Computed values

* VTi3Si4 in Pmmm, +1.5% biaxial strain in the (010) plane: PBE lattice parameter along the a axis 3.587 Å, b 4.177 Å, cell length c 7.672 Å, density 4.433 g cm⁻³, average nearest-neighbor distance ⟨dNN⟩ 2.613 Å, distance from vanadium to the closest atom in its first coordination shell 2.597 Å
* Sn2GeAs4 in P2_1/m: PBEsol E_form 0.2 eV atom⁻¹